[TASK] interstitial H near the a-HfO2/a-In2O3 interface, 0.6 Å into the amorphous In2O3 from interface 1, bonded to 1 O at charge +1, bonded to 2 Hf + 1 In at charge -1 (remark: one site in one model; a metastable level in HSE06; the same calculation in HSE06 missed its lab check): (0/-1) charge transition level above the VBM of amorphous In2O3 = 0.66 eV